When vacancy-mediated Co diffusion in TiSi (titanium monosilicide) (Pnma) (Ti-site substitution plus Ti vacancy, b < c < a cell convention) is calculated with PBEsol on r2SCAN geometries (remark: not checked against measurements; activation energies built on it missed their lab check), the diffusion barrier along [010] is 3.22 eV, the E_m (3D), upper bound is 3.71 eV and the maximum saddle-point energy of the dopant-moving jumps, with the lowest dopant–vacancy pair as zero is 1.44 eV.
We ran optB86b-vdW on r2SCAN geometries on Rh migration by the vacancy mechanism in NbC (Fm-3m) (on C's site, paired with a vacancy of C) (remark: not checked against measurements; activation energies built on it missed their lab check) and found that its 3D migration barrier is 2.74 eV and its maximum saddle-point energy of the dopant-moving jumps, with the lowest dopant–vacancy pair as zero is 1.93 eV.
When Hf migration by the vacancy mechanism in RuTi (Pm-3m) (on Ti's site, paired with a vacancy of Ti) is calculated with optB86b-vdW on r2SCAN geometries (remark: not checked against measurements; activation energies built on it missed their lab check), the 3D migration barrier is 2.70 eV and the maximum saddle-point energy of the dopant-moving jumps, with the lowest dopant–vacancy pair as zero is 2.70 eV.
We ran RPBE on r2SCAN geometries on diffusion of interstitial Rh in NiSi2 (nickel disilicide) (Fm-3m) (remark: not checked against measurements) and found that its 3D migration barrier is 2.50 eV and its solution energy at the highest saddle point, relative to bulk Rh is 2.61 eV.
We ran DFT (PBEsol) on diffusion of the interstitial O along the coincidence interface of RuAl(110) with Si-terminated 3C-SiC(111) (coincidence-site match of 13:20 surface cells, θ = 16.1°, SiC strain 0.8%, -1.3%) (remark: the same calculation in r2SCAN missed its lab check; an idealized interface) and found that its migration energy barrier in the [001] direction is 2.40 eV, its migration energy barrier in the [1-10] direction is 2.40 eV, its lowest activation energy for migration along the boundary minus that in the bulk is 1.02 eV and its migration barrier in the easiest direction minus the bulk's, plus the segregation energy is -1.40 eV.
We ran DFT (PBEsol) on diffusion of the pair of substitutional Mg and a vacancy on Ni sites along the (110) twin boundary in MnP-type NiSi (remark: not checked against measurements; the defect's lowest form includes an antisite, and might come apart; a path might leave an antisite behind) and found that its migration energy barrier in the [001] direction is 2.15 eV, its migration energy barrier in the [1-10] direction is 2.15 eV, its lowest activation energy for migration along the boundary minus that in the bulk is -0.13 eV and its migration barrier in the easiest direction minus the bulk's, plus the segregation energy is -1.61 eV.
We ran optB86b-vdW on r2SCAN geometries on vacancy-mediated La diffusion in TiB2 (titanium diboride) (P6/mmm) (substitutional on the Ti site, paired with V_Ti) (remark: not checked against measurements; activation energies built on it missed their lab check) and found that its in-plane migration barrier, (001) plane is 5.71 eV, its E_m (3D), upper bound is 8.15 eV and its maximum saddle-point energy of the dopant-moving jumps, with the lowest dopant–vacancy pair as zero is 2.27 eV.
We ran PBEsol on r2SCAN geometries on diffusion of interstitial Mn in Ni3Si (trinickel silicide) (Pm-3m) (remark: not checked against measurements) and found that its in-plane migration barrier, (100) plane is 0.67 eV, its 3D migration barrier is 1.34 eV, its solution energy at the highest saddle point, relative to bulk Mn is 4.74 eV, its energy of the true interstitial relative to the lowest-energy configuration, in which it occupies a host site is 0.54 eV and its interstitial migration energy E_m along a path that never takes a substitutional site is 1.02 eV.
When diffusion of interstitial Rh in Ta2N (tantalum heminitride) (P-31m) is calculated with DFT (r2SCAN) (remark: not checked against measurements; a lower, disordered structure isn't counted), the in-plane migration barrier, (001) plane is 1.36 eV, the 3D migration barrier is 2.38 eV and the solution energy at the highest saddle point, relative to bulk Rh is 6.89 eV.
When diffusion of the pair of substitutional Mg and a vacancy on Ru sites along the Σ3 (111)[1-10] symmetric tilt grain boundary in CsCl-type RuAl is calculated with RPBE (remark: not checked against measurements), the migration energy barrier in the [1-10] direction is 2.77 eV, the migration energy barrier in the [11-2] direction is 2.77 eV, the lowest activation energy for migration along the boundary minus that in the bulk is 0.58 eV and the migration barrier in the easiest direction minus the bulk's, plus the segregation energy is -0.58 eV.
We ran PBEsol on r2SCAN geometries on diffusion of interstitial Rh in Ni2Si (dinickel silicide) (Pnma) (short axis b, intermediate axis a, long axis c) (remark: not checked against measurements) and found that its diffusion barrier along [010] is 1.65 eV, its 3D migration barrier is 1.71 eV and its solution energy at the highest saddle point, relative to bulk Rh is 4.49 eV.
When vacancy-mediated Zn diffusion in HfC (hafnium(IV) carbide) (Fm-3m) (substitutional on the Hf site, paired with V_Hf) is calculated with PBEsol on r2SCAN geometries (remark: not checked against measurements; activation energies built on it missed their lab check), the 3D migration barrier is 6.02 eV and the maximum saddle-point energy of the dopant-moving jumps, with the lowest dopant–vacancy pair as zero is 3.22 eV.
When diffusion of the Ta vacancy in bulk WC-type TaN is calculated with DFT (r2SCAN) (remark: not checked against measurements), the diffusion barrier is 2.05 eV.
We ran DFT (r2SCAN) on diffusion of interstitial F in alpha-quartz germanium(IV) oxide (path: the lowest for long-range travel along one line, charge +1) (remark: not checked against measurements) and found that its activation energy for migration is 1.02 eV.
When Os migration by the interstitial mechanism in Nb2N (P-31m) is calculated with optB86b-vdW on r2SCAN geometries (remark: not checked against measurements), the in-plane migration barrier, (001) plane is 2.03 eV, the 3D migration barrier is 2.98 eV and the solution energy at the highest saddle point, relative to bulk Os is 7.22 eV.
When vacancy-mediated Na diffusion in RhSi (rhodium monosilicide) (Pnma) (substitutional on the Si site, paired with a Si vacancy, b < a < c setting) is calculated with PBEsol on r2SCAN geometries (remark: not checked against measurements; activation energies built on it missed their lab check), the diffusion barrier along [010] is 1.15 eV, the E_m (3D), upper bound is 2.07 eV and the maximum saddle-point energy of the dopant-moving jumps, with the lowest dopant–vacancy pair as zero is 0.37 eV.